DFT-r2SCAN run on Au4Ag5Pt in P4/mmm finished: Im ε_inter at ħω = 3 eV = 7.0, Im ε_inter at ħω = 5 eV = 4.6